Computed values

With LDA, we obtain for Al2PAs [P3m1] (+0.5% uniaxial strain along [11-20]) a strain energy per atom of 0.197 meV per atom and an axial stress under uniaxial loading (tensile positive) of 0.591 GPa. With PBEsol+SOC, we obtain for a two-dimensional structure of SnSSe (ε_xx = +2.4%, other strain components zero, x ∥ shortest lattice vector) (remark: doubtful) a CBM depth below vacuum of 5.59 eV. Calculations on NiCo3Si8 [C2/m, No. 12] (-2.4% uniaxial strain parallel to [001]) with PBE yield a d_max from Ni to its first coordination shell of 2.353 angstrom and a mean transverse strain ε_trans of 0.795 %. Calculations on MgCo6Ge3Si3 [P-6m2] (at 6 GPa) with PBE yield a relative change in volume ΔV/V_0 of -3.168 %. Calculations on a two-dimensional structure of Sn3ZrS8 (-2.4% equibiaxial in-plane strain) with PET-MAD-S 1.6 (machine-learned potential) yield a strain energy per atom of 13.52 meV per atom and a mean in-plane 2D stress (positive = tensile) of -2.402 N/m. Calculations on HfSi2GeO8 [P-1, No. 2] (at p = 12 GPa) with LAK yield a CBM effective mass of 0.65 m0. As measured, C (Fd-3m) has a Poisson's ratio of 0.07 (diamond, indenter), a Knoop hardness of 7000 kgf/mm² (diamond, natural), a longitudinal speed of sound of 18240 m/s (diamond), a transverse speed of sound of 12.8 km/s (diamond) and a Debye temperature of 1860 K (diamond). With rSCAN, we obtain for diamond (carbon) a Poisson's ratio (Voigt–Reuss–Hill average) of 0.068, a H_V (empirical estimate) of 83.69 GPa, a longitudinal wave velocity of the polycrystalline aggregate of 18.35 km s⁻¹, a polycrystalline transverse sound velocity of 12.50 km s⁻¹ and a Debye temperature from elastic wave velocities of 2281 K. With PBE+D3(BJ), we obtain for SnCsBr2I [Amm2, No. 38] (+2% uniaxial strain parallel to [001]) an atomic volume of 42.9 Å³/atom. With r2SCAN, we obtain for In2ScYN4 [Cm, No. 8] (+1% isotropic strain within the (100) plane) a d_max from N to its first coordination shell of 2.413 angstrom and an ε_⊥ (normal to the (100) plane) of -0.516 %. Calculations on FeCoSi4 [Fd-3m] with revPBE (remark: doubtful: it includes the strain energy of another functional's geometry) yield a ΔH_f of -0.33 eV/atom. With PBE, we obtain for a two-dimensional structure of InAuTe2 an E_vac − E_F of 4.26 eV. Calculations on LiZrIr2 [Fm-3m] (at 2 GPa) with r2SCAN yield a DOS near E_F (about ±0.2 eV) of 0.452 states/eV per atom and an average electron speed at the Fermi level of 7.465 10⁵ m/s. Calculations on IrRu [R-3m, No. 166] (fixed RuNi cell) with PW91 yield a DOS near E_F (about ±0.2 eV) of 0.736 states/eV per atom and an average electron speed at the Fermi level of 8.404 10⁵ m/s. Calculations on InGaAlN3 [Cm] (+2.4% biaxial strain in the (010) plane, other dimensions held) with revPBE yield a hole eff. mass (directional harmonic avg.) of 0.412 m0. Measurements on unstrained HfTiO4 (Pbcn) find a static permittivity of 33.3 (ceramic, quenched (high) form). Calculations on hafnium titanate (HfTiO4) [Pmc2_1, No. 26] (+1.5% isotropic strain within the (100) plane) with r2SCAN (remark: doubtful: two programs disagree under PBEsol) yield a static relative permittivity of 15.0. Calculations on Mo3NbN4 [P2/m, No. 10] (-1% uniaxial strain parallel to [001]) with r2SCAN yield an atomic volume of 10.2 Å³/atom.